Computed values

| Crystal | Symmetry | Case | Theory | Remark | Result |
|---|---|---|---|---|---|
| cyclo[CH(SiCl)CHCHCHCH](ad) → C5H5(ad) + SiCl(ad) reaction on the Si termination of HfSi(210) (unit cell with b < c < a) | - | - | RPBE//rev-vdW-DF2 | not checked against measurements | reaction energy (each species adsorbed separately) -0.25 eV |
| polar orthorhombic ZrO₂ (space group Pca2_1) with 3.12% of the cations replaced by V and 1.56% of the anions replaced by N | - | no applied stress, Zr₃₁VO₆₃N quasirandom supercell (one configuration), homogeneous reversal via polar-spacer layer interchange | HSE06 on r²SCAN+rVV10 geometries | not checked against measurements | switching barrier 37.5 meV per formula unit |
| surface step AlH₃(N(CH₃)₃)* → AlH₂(N(CH₃)₃)* + H* on the Al-terminated Ni₂Al₃(101̄1) surface | - | - | rev-vdW-DF2 | this method missed its lab check | activation barrier from the adsorbed reactant 0.49 eV; energy of the transition state relative to the gas-phase reactant -1.58 eV |
| β-Si3N4(0001) with 6.0 OH and 6.0 NH per nm² | - | ordered monolayer of the aminosilane C15H35NOSi (O-H* + R-SiMe2(NMe2) → O-SiMe2R* + HNMe2, R = 11-hydroxyundecyl), 2 molecules per nm², 1 per cell | r²SCAN+rVV10 on rev-vdW-DF2 geometries | this kind of calculation missed its lab check; such changes were mostly too negative | change in work function on coating (the step in the vacuum level, with no band bending) -1.58 eV |
| alpha-Al2O3 | R-3c | C on O's site next to Y on Al's site, charge -1, spin 1/2, about C1 symmetry, nucleus: O with 4 Al at 1.85 to 2.04 Å, 2.66 Å from the atom with the most spin | HSE06 | - | net p spin on the atom (in its PAW sphere) 0.026 electrons |
| adsorbate-free Pt(111) | - | surface Pt atom (bonded to H and 9 Pt; level with the adsorbate-free surface's top heavy atom; one of 4 alike) beside reacted SiH3(NiPr2) (split into C6H14NSi (on Pt) and 3 × H (on Pt)), coverage 0.94 × 10¹⁴ cm⁻² | r²SCAN ΔSCF on r²SCAN+rVV10 geometries | its lab check passed, but had no case like this; other products may be lower | core-level Pt 4f7/2 binding energy (from the Fermi level, calibrated to one measured line) 70.88 eV; core-level Pt 4f7/2 binding-energy shift (relative to the substrate's own line) -0.19 eV; initial-state part of the Pt 4f7/2 shift (relative to the substrate's own line) -0.39 eV; final-state (screening) part of the Pt 4f7/2 shift (relative to the substrate's own line) 0.20 eV |
| a single Sn adatom at a close-packed step of Ni(100) | - | - | r²SCAN+rVV10 | - | energy at the step's foot relative to the terrace -0.377 eV |
| the gas-phase oxidative addition RuH2(PF3)3 + HI → RuH3I(PF3)3 | - | - | ωB97M-V on a saddle from the learned potential OrbMol-v2 | not checked against measurements; DFT didn't confirm this saddle | transition-state electronic energy relative to the separated reactants (singlet path, step 2 of 2) -74.8 kJ/mol |